Computed values

When MoCr2 (space group P63/mmc) is calculated with r2SCAN+rVV10, the mean density of states in a window of roughly ±0.4 eV centred on EF is 1.240 states/eV per atom.

When a Pb-on-In substitution (Pb_In) in Mg6InSn (space group P4/mmm, #123) (1 in 8) is calculated with HSE03 (remark: doubtful), the mean density of states in a window of roughly ±0.4 eV centred on EF is 0.404 states/eV per atom.

When a neutral native W interstitial (W_i) in W2N3 (space group Cm, #8) (30-atom cell) is calculated with HSE06 hybrid DFT (remark: doubtful: the average over energy may be far from the value at the Fermi level itself, and can even change the other way), the mean density of states in a window of roughly ±0.4 eV centred on EF is 0.078 states/eV per atom.

We ran rVV10 on a neutral Se antisite on the S site (Se_S) (site 1 of 3) in ordered PtS0.75SeTe0.25 (space group Cm, #8) (24-atom cell) (remark: doubtful: it relaxed to a cell whose proportions differ from the given one's by over 8%) and found that its mean density of states in a window of roughly ±0.4 eV centred on EF is 0.265 states/eV per atom.

We ran HSE06 hybrid DFT on La2Pt6Ga (space group C2/m, #12) and found that its mean density of states in a window of roughly ±0.4 eV centred on EF is 0.282 states/eV per atom.

When MnSnNi6 (space group Fm-3m, #225) is calculated with DFT-LDA, the mean density of states in a window of roughly ±0.4 eV centred on EF is 1.109 states/eV per atom, the spin polarization near EF is 10.48 % and the largest on-site spin moment is 3.073 μ_B.

When HfCu4Zn (space group F-43m) is calculated with r2SCAN+SOC, the mean density of states in a window of roughly ±0.4 eV centred on EF is 0.264 states/eV per atom.

When a neutral Te antisite on the Ti site (Te_Ti) in ordered Zr0.5Ti0.5Te2 (space group P2/m, #10) (24-atom cell) is calculated with DFT-LDA, the mean density of states in a window of roughly ±0.4 eV centred on EF is 0.422 states/eV per atom.

When SrPbZnReO6 (space group I-4, #82) is calculated with DFT (PBEsol), the mean density of states in a window of roughly ±0.4 eV centred on EF is 0.427 states/eV per atom, the spin polarization near EF is 46.32 %, the largest on-site spin moment is 0.718 μ_B and the ΔE_mix vs. I4/m Sr2ZnReO6 and I4/m Pb2ZnReO6 is 0.906 meV per atom.

When a Pb-on-Sn substitution (Pb_Sn) (site 3 of 4) in ZrMn6AlSn5 (space group P-6m2, #187) (1 in 15) is calculated with BEEF-vdW, the mean density of states in a window of roughly ±0.4 eV centred on EF is 0.598 states/eV per atom, the spin polarization near EF is 1.33 %, the total spin magnetic moment of the cell is 36.58 μ_B and the largest on-site spin moment is 2.249 μ_B.

We ran r2SCAN+D3(BJ) on Bi substituting for Nb (site 2 of 2) in NbSe2 (space group P63/mmc) (1 in 12) and found that its mean density of states in a window of roughly ±0.4 eV centred on EF is 0.551 states/eV per atom.

We ran r2SCAN meta-GGA on a neutral vacancy on the Mg sublattice (V_Mg) in Mg3ZrIr4 (space group Im-3m, #229) (32-atom cell) (remark: doubtful: the average over energy may be far from the value at the Fermi level itself, and can even change the other way) and found that its mean density of states in a window of roughly ±0.4 eV centred on EF is 0.443 states/eV per atom.

We ran r2SCAN+SOC on Al substituting for Pd (site 1 of 4) in Pd20Te7 (space group R-3) (1 in 20) and found that its mean density of states in a window of roughly ±0.4 eV centred on EF is 0.415 states/eV per atom.

When Cl substituting for Se in Hf2TaS4Se2 (space group P-1) (1 in 8) is calculated with rVV10 (remark: doubtful: the cell isn't fully relaxed), the mean density of states in a window of roughly ±0.4 eV centred on EF is 0.315 states/eV per atom.

We ran rev-vdW-DF2 on NbVSb4 (space group Cm, #8) and found that its mean density of states in a window of roughly ±0.4 eV centred on EF is 0.379 states/eV per atom.

When Zn substituting for Al (site 1 of 3) in Y2Au3Al4Sn (space group C222) (1 in 12) is calculated with HISS, the mean density of states in a window of roughly ±0.4 eV centred on EF is 0.261 states/eV per atom.